DFT results

At the r2SCAN level, the (010) surface of Hf4ZrN5 (space group Immm) (9.0 Å film) shows a mean distance to the nearest neighbour of 2.180 Å, a distance between the film's outermost nuclei of 6.935 Å and a shortest distance between two atoms of 2.095 Å.